Calculated properties

When Be7N6Si(101) (Pmm2) is calculated with r2SCAN meta-GGA, the surface energy is 1.8 J/m2.

When O38TiW18 (C2/m) is calculated with r2SCAN meta-GGA, the magnetic moment is 0.0 μB/atom.